First-principles data

substitutional I at a lattice site 3.9 Å below the stepped Ru(10-15) surface | RPBE on rescaled rev-vdW-DF2 geometries (remark: the same calculation in rev-vdW-DF2 missed its lab check on pure metals) | substitution energy (I taken from gaseous HI minus ½ H2, Ru returned to solid Ru): 4.10 eV
Sn-substituted Rh(110) (one host atom replaced in the top layer) | rev-vdW-DF2 (remark: this method missed its lab check on pure metals) | substitution energy (Sn taken from solid α-Sn, Rh returned to solid Rh): -2.36 eV
Al in place of one Co atom 3.8 Å below the Co/Si-terminated CoSi2(110) surface | BEEF-vdW on rescaled rev-vdW-DF2 geometries (remark: the same calculation in rev-vdW-DF2 missed its lab check on pure metals) | substitution energy (Al taken from solid Al, Co returned to ferromagnetic solid Co): 2.24 eV
As in place of one Si atom 4.5 Å below the Si-terminated hexagonal MoSi2(10-11) surface | rev-vdW-DF2 (remark: this method missed its lab check on pure metals) | substitution energy (As taken from gaseous AsH3 minus 3/2 H2, Si returned to solid Si): 0.04 eV
one Pt-for-Al substitution 2.8 Å deep in RuAl(100) with Al termination | RPBE on rescaled rev-vdW-DF2 geometries (remark: the same calculation in rev-vdW-DF2 missed its lab check on pure metals) | substitution energy (Pt taken from solid Pt, Al returned to solid Al): 1.59 eV | segregation energy (from the like site 5.8 Å deep, negative if this site is favored): -0.19 eV
single Sn-for-Si substitution 4.9 Å under the mixed Ni–Si termination of NiSi(111), axes b < a < c | rev-vdW-DF2 (remark: this method missed its lab check on pure metals) | substitution energy (Sn taken from solid α-Sn, Si returned to solid Si): 1.21 eV
single Rh-for-Ni substitution 2.1 Å under the mixed Al–Ni termination of NiAl(110) | BEEF-vdW on rescaled rev-vdW-DF2 geometries (remark: the same calculation in rev-vdW-DF2 missed its lab check on pure metals) | substitution energy (Rh taken from solid Rh, Ni returned to ferromagnetic solid Ni): -0.62 eV | segregation energy (from the like site 4.2 Å deep, negative if this site is favored): 0.01 eV
Si-terminated MnP-type RhSi(011) with N substituted for one Rh atom 0.8 Å below the surface, axes b < a < c, N relaxes off the site | BEEF-vdW on rescaled rev-vdW-DF2 geometries (remark: the same calculation in rev-vdW-DF2 missed its lab check on pure metals) | substitution energy (N taken from gaseous NH3 minus 3/2 H2, Rh returned to solid Rh): 3.15 eV | segregation energy (from the like site 3.3 Å deep, negative if this site is favored): -0.37 eV
single Cl_Si defect in the first atomic layer of Co/Si-terminated CoSi(100), Cl relaxes off the site | r2SCAN+rVV10 on rescaled rev-vdW-DF2 geometries (remark: the same calculation in rev-vdW-DF2 missed its lab check on pure metals; the slab may have a lower magnetic state; the clean slab may be magnetic) | substitution energy (Cl taken from gaseous HCl minus ½ H2, Si returned to solid Si): 0.47 eV
substitutional As at a top-layer Si site of the Si/Ti-terminated Ti₅Si₃(0001) surface | RPBE on rescaled rev-vdW-DF2 geometries (remark: the same calculation in rev-vdW-DF2 missed its lab check on pure metals) | substitution energy (As taken from gaseous AsH3 minus 3/2 H2, Si returned to solid Si): -1.56 eV | segregation energy (from the like site 5.1 Å deep, negative if this site is favored): -0.88 eV
single Ge-for-Rh substitution 0.2 Å under the mixed Al–Rh termination of RhAl(110) | BEEF-vdW on rescaled rev-vdW-DF2 geometries (remark: the same calculation in rev-vdW-DF2 missed its lab check on pure metals) | substitution energy (Ge taken from solid Ge, Rh returned to solid Rh): 1.55 eV | segregation energy (from the like site 4.3 Å deep, negative if this site is favored): -2.14 eV
one Zn atom filling a single Pt vacancy 4.0 Å beneath the Si-terminated (011) facet of PtSi, axes b < a < c | RPBE on rescaled rev-vdW-DF2 geometries (remark: the same calculation in rev-vdW-DF2 missed its lab check on pure metals) | substitution energy (Zn taken from solid Zn, Pt returned to solid Pt): 2.09 eV
substitutional In at a lattice site 2.3 Å below the stepped Mo(321) surface | BEEF-vdW on rescaled rev-vdW-DF2 geometries (remark: the same calculation in rev-vdW-DF2 missed its lab check on pure metals) | substitution energy (In taken from gaseous InH3 minus 3/2 H2, Mo returned to solid Mo): -0.70 eV | segregation energy (from the like site 4.0 Å deep, negative if this site is favored): 0.23 eV
Ti in place of one W atom in the top plane of the W(100) surface | rev-vdW-DF2 (remark: this method missed its lab check on pure metals) | substitution energy (Ti taken from solid Ti, W returned to solid W): -1.37 eV | segregation energy (from the like site 4.6 Å deep, negative if this site is favored): -0.90 eV
In substituting for Ta in amorphous Ta₅₀Si₂₀N₃₀, mean over sites | r²SCAN (remark: not checked against measurements; a learned potential made the glass) | substitution energy (against bulk In and bulk Ta): 2.37 eV
W substituting for one Al atom at a depth of 2.1 Å in Al/Co-terminated CoAl(110) | r2SCAN+rVV10 on rescaled rev-vdW-DF2 geometries (remark: the same calculation in rev-vdW-DF2 missed its lab check on pure metals; the slab may have a lower magnetic state) | substitution energy (W taken from solid W, Al returned to solid Al): 1.20 eV | segregation energy (from the like site 4.1 Å deep, negative if this site is favored): -0.66 eV